Crystal & Symmetry & Functional & Cohesive energy by diffusion Monte Carlo [eV per atom] \\
\hline
Be3Al2C3 & R3m & diffusion Monte Carlo on cohesion (with LDA's fixed nodes) & 5.16 \\
B3PS2 & R3m & diffusion Monte Carlo on cohesion (with LDA's fixed nodes) & 5.03 \\
cesium silicofluoride & Fm-3m & diffusion Monte Carlo on cohesion (with LDA's fixed nodes) & 4.70 \\
lithium antimony hexafluoride & R-3 & diffusion Monte Carlo on cohesion (with LDA's fixed nodes) & 3.99 \\
Mg2AsN3 & Cmc21 & diffusion Monte Carlo on cohesion (with LDA's fixed nodes) & 4.12 \\
Mg2AsBr & I-42d & diffusion Monte Carlo on cohesion (with LDA's fixed nodes) & 2.82 \\
pyrite-type magnesium ditelluride & - & diffusion Monte Carlo on cohesion (with LDA's fixed nodes) & 2.86 \\
chalcopyrite-type CuPN2 & - & diffusion Monte Carlo on cohesion (with LDA's fixed nodes) & 4.31 \\